Simulation summary

| compound | space group | theory | energy of formation [eV per atom] |
|---|---|---|---|
| Mn2OF3 | Cmcm, #63 | r2SCAN+U | -2.62 |